PET-MAD-S 1.6 (machine-learned potential) run on intermetallic Nb5Au [No. 12] finished: bulk modulus B0 = 150 GPa
PET-OMat-S (machine-learned potential) run on Cu3PS4 [I-42m] finished: bulk modulus B0 = 82 GPa
SevenNet-l3i5 (machine-learned potential) run on Ta5WNb6 [Immm] finished: bulk modulus B0 = 193 GPa
DFT-PBEsol run on Ru2NiSnSi2 (ruthenium nickel tin silicide) [No. 123], at the lattice parameters of Ru2NiGeSi2 (remark: doubtful: a control may not isolate what it is meant to, or may not be quite as described) finished: bulk modulus B0 = 305 GPa
DFT-HSE06 run on RbVN2 [Fd-3m] finished: bulk modulus B0 = 119 GPa
DFT-r2SCAN run on intermetallic Ti2TaAl [No. 123] finished: bulk modulus B0 = 132 GPa
MACE-MPA-0 (machine-learned potential) run on CrNi4 [I4/m] finished: bulk modulus B0 = 205 GPa
PET-OMat-S (machine-learned potential) run on CrMg6 [Fm-3m] (remark: not the ground state) finished: bulk modulus B0 = 35 GPa
PET-OMat-S (machine-learned potential) run on intermetallic TaV2Ni6Cd3 [No. 65] finished: bulk modulus B0 = 136 GPa
PET-MAD-S 1.6+D3(BJ) (machine-learned potential) run on C2H5F6N2As [No. 14] finished: bulk modulus B0 = 18 GPa
SevenNet-l3i5 (machine-learned potential) run on CuZnS2 (copper zinc sulfide) [No. 156] finished: bulk modulus B0 = 76 GPa
PET-OMat-S (machine-learned potential) run on intermetallic Cr5W4 [No. 164] finished: bulk modulus B0 = 259 GPa
DFT-PBEsol run on Ca4RhAg3 [R-3m] finished: bulk modulus B0 = 49 GPa
r2SCAN+D3(BJ) run on Nb3VTe8 (niobium vanadium telluride) [No. 187] finished: bulk modulus B0 = 36 GPa
DFT-PBEsol run on intermetallic MgZrPd2 [No. 194] finished: bulk modulus B0 = 132 GPa
SevenNet-0 (machine-learned potential) run on Sc3Ti3FeBiSb [No. 190] finished: bulk modulus B0 = 69 GPa